DFT results

Formula  Space group  Theory  Result
BiGaIn4  P4/mmm  r2SCAN  real part of the dielectric constant at a wavelength of 633 nm -34; imaginary part of the relative permittivity at 633 nm 17
Pt3VY2Si4  P-4m2  r2SCAN  ρλ product along the least favorable axis 151 ×10⁻¹⁶ Ω m²
RuCoSrO6  P312  r²SCAN+U  enthalpy of formation -1.56 eV atom⁻¹
CuNi16La2  R3m  r2SCAN  La 5d partial density of states at the Fermi level per eV per La atom 0.24; La 4f partial density of states at the Fermi level per eV per La atom 0.041; Ni 3d partial density of states at the Fermi level per eV per Ni atom 1.06; Cu 3d partial density of states at the Fermi level per eV per Cu atom 0.17
PuTm6O12  R-3  r²SCAN shifted to the HSE06 gap  ordinary index no at 589 nm (E ⊥ c) 2.08; n (E ∥ c, λ = 589 nm) 2.02
Li2AlF5  Cmcm  r2SCAN  electron effective mass along a 0.65 m₀; electron mass parallel to the c-axis 0.70 m₀; conduction-band effective mass along b 0.70 m₀
ZnTh2  I4/mcm  r2SCAN  Th 6d partial density of states at the Fermi level per eV per Th atom 0.83; Th 5f partial density of states at the Fermi level per eV per Th atom 0.27; Zn 3d partial density of states at the Fermi level per eV per Zn atom 0.014
Os2Pu  Fd-3m  r2SCAN  enthalpy of formation -0.15 eV atom⁻¹